Computed values

Formula & Space group & System & Theory & Remark & Result & experimental value \\
\hline
(10-10) rhombohedral AuPt surface & R-3m, #166 & 6.5 Å slab & DFT (PBE) & - & mean density of states in a window of roughly ±0.2 eV centred on E_F 0.878 states/eV per atom & - \\
monoclinic ordered Ge0.4Si0.6 & Cm, #8 & point defect Va_Si^{0} (site 3 of 6), simulation box of 30 atoms & DFT (PBEsol) & - & mean outward relaxation of the nearest neighbours around the defect -0.539 angstrom; max. displacement of host atoms 1.685 angstrom & - \\
monoclinic ordered Si2.5Ge0.5C2 & Cm, #8 & point defect Ga_Si (site 2 of 5), 1-in-15 replacement & DFT (PBE) & - & unit cell dimension a 10.88 angstrom; b lattice parameter 3.164 angstrom; lattice parameter c 8.087 angstrom; ⟨d_NN⟩ (dopant site, 3-fold coordination) 2.030 angstrom; change in cell volume per atom 0.833 % & - \\
rhombohedral ZnCdTeSe & R3m, #160 & - & HSE06 hybrid DFT & doubtful: it includes the strain energy of another functional's geometry & ΔH_mix relative to CdZnTe2 (R3m) and CdZnSe2 (R3m) 58.44 meV atom⁻¹ & - \\
(100) tetragonal hafnium dioxide surface & P42/nmc, #137 & 8.9 Å slab & HSE06@PBE & - & EA 1.36 eV & HfO2 (phase not stated): electron affinity = 2.5 eV \\
TaMoS4 & C2/m & sheet, 1 layer & DFT-LDA & - & mean density of states in a window of roughly ±0.2 eV centred on E_F 0.456 states/eV per atom & - \\
trigonal MoSi3C4 & P3m1, #156 & - & PET-MAD-S 1.6 (machine-learned potential) & - & V/N 10.9 Å³ per atom & - \\
zirconium orthogermanate & - & (001) thin film, approximately 10 Å thick, with Se on the outermost O sites & AM05 & - & EA 4.42 eV & - \\